## Pd2In intermetallic (Pnma), (001) single crystal, transport along [010], fully diffuse surface scattering (p = 0)
r²SCAN + a Boltzmann size-effect model results
remark: not checked against measurements; its bulk resistivity comes from a calculation that missed its lab check
resistivity at 295 K for a film thickness of 5 nm: 20.8 uOhm cm
resistivity at 295 K for a film thickness of 10 nm: 15.5 uOhm cm
resistivity at 295 K for a film thickness of 20 nm: 12.6 uOhm cm

## Ca2Pt2Cd (Immm), (001) top surface, current along [100], single crystal with fully diffuse surfaces
r²SCAN + a Boltzmann size-effect model results
remark: not checked against measurements; its bulk resistivity comes from a calculation that missed its lab check
resistivity at 295 K for a film thickness of 5 nm: 14.0 uOhm cm
resistivity at 295 K for a film thickness of 10 nm: 11.6 uOhm cm
resistivity at 295 K for a film thickness of 20 nm: 10.2 uOhm cm

## LaCu2Si2 (I4/mmm), (100) top surface, current along [010], single crystal with fully diffuse surfaces
r²SCAN + a Boltzmann size-effect model results
remark: not checked against measurements; its bulk resistivity comes from a calculation that missed its lab check
resistivity at 295 K for a film thickness of 5 nm: 33.1 uOhm cm
resistivity at 295 K for a film thickness of 10 nm: 23.4 uOhm cm
resistivity at 295 K for a film thickness of 20 nm: 18.1 uOhm cm

## LiIr3 intermetallic (Imm2), (010) single crystal, transport along [100], fully diffuse surface scattering (p = 0)
r²SCAN + a Boltzmann size-effect model results
remark: not checked against measurements; its bulk resistivity comes from a calculation that missed its lab check
resistivity at 295 K for a film thickness of 5 nm: 11.5 uOhm cm
resistivity at 295 K for a film thickness of 10 nm: 10.3 uOhm cm
resistivity at 295 K for a film thickness of 20 nm: 9.63 uOhm cm

## Ni3Sn4 intermetallic (C2/m), monocrystalline, zero surface specularity, mean over crystallographic orientations
r²SCAN + a Boltzmann size-effect model results
remark: not checked against measurements; its bulk resistivity comes from a calculation that missed its lab check
resistivity at 295 K for a film thickness of 5 nm: 31.8 uOhm cm
resistivity at 295 K for a film thickness of 10 nm: 23.8 uOhm cm
resistivity at 295 K for a film thickness of 20 nm: 19.5 uOhm cm
resistivity at 295 K for a film thickness of 50 nm: 16.9 uOhm cm

## hexagonal Laves phase YOs2, (10-11)-oriented single crystal, current in the (10-11) plane at 90° to [-12-10], completely diffuse boundary scattering at the surfaces
PBEsol + a Boltzmann size-effect model results
remark: not checked against measurements; its bulk resistivity comes from a calculation that missed its lab check; the phonons aren't converged; the lattice has imaginary phonons at 295 K in one or more functionals; the mean free path is too short for Boltzmann transport to be reliable
resistivity at 295 K for a film thickness of 5 nm: 65.0 uOhm cm
resistivity at 295 K for a film thickness of 10 nm: 60.2 uOhm cm
resistivity at 295 K for a film thickness of 20 nm: 58.0 uOhm cm

## LuAlSi (lutetium aluminum silicide) (Cmcm), monocrystalline, zero surface specularity, mean over crystallographic orientations
RPBE + a Boltzmann size-effect model results
remark: not checked against measurements; its bulk resistivity comes from a calculation that missed its lab check
resistivity at 295 K for a film thickness of 5 nm: 39.9 uOhm cm
resistivity at 295 K for a film thickness of 10 nm: 29.6 uOhm cm
resistivity at 295 K for a film thickness of 20 nm: 23.9 uOhm cm
resistivity at 295 K for a film thickness of 50 nm: 20.5 uOhm cm